Simulation summary

compound, case, method, remark, result
an O vacancy in amorphous InGaZnO4 (cooled at 3 K/ps), 168-atom sample no. 8, r2SCAN + transition-state theory, a learned potential made the glass; not checked against measurements; corrected for the glass's own relaxation, "log10 D (cm²/s) at 100 °C, q = +2 -23.5; log10 D (cm²/s) at 200 °C, q = +2 -18.9; log10 D (cm²/s) at 300 °C, q = +2 -15.9; log10 D (cm²/s) at 400 °C, q = +2 -13.8"
"H_i defect in amorphous In-Ga oxide, cation ratio In:Ga = 1:5", model 7 (180 atoms/cell), HISS + transition-state theory with r2SCAN prefactors, "a learned potential made the glass; the activation energy is too high, to judge by measurements", "log10 D (cm²/s) at 100 °C, q = +1 -21.3; log10 D (cm²/s) at 200 °C, q = +1 -16.9; log10 D (cm²/s) at 300 °C, q = +1 -14.1; log10 D (cm²/s) at 400 °C, q = +1 -12.1"
interstitial H in amorphous In-Ga-Zn oxide (In:Ga:Zn = 2:3:1), 174-atom sample no. 8, HSE06 + transition-state theory with r2SCAN prefactors, "a learned potential made the glass; the activation energy is too high, to judge by measurements", "log10 D (cm²/s) at 100 °C, q = +1 -18.6; log10 D (cm²/s) at 200 °C, q = +1 -14.9; log10 D (cm²/s) at 300 °C, q = +1 -12.6; log10 D (cm²/s) at 400 °C, q = +1 -10.9"
H interstitial in amorphous In-Ga-Zn-O (In:Ga:Zn = 1:4:1), model 1 (174 atoms/cell), DD-PBE0 + transition-state theory with r2SCAN prefactors, "a learned potential made the glass; the activation energy is too high, to judge by measurements", "common logarithm of the defect's effective diffusion coefficient in cm² s⁻¹, 100 °C, E_F = E_C, trapping at charge -1 included -24.5; common logarithm of the defect's effective diffusion coefficient in cm² s⁻¹, 200 °C, E_F = E_C, trapping at charge -1 included -19.4; common logarithm of the defect's effective diffusion coefficient in cm² s⁻¹, 300 °C, E_F = E_C, trapping at charge -1 included -16.0; common logarithm of the defect's effective diffusion coefficient in cm² s⁻¹, 400 °C, E_F = E_C, trapping at charge -1 included -13.7"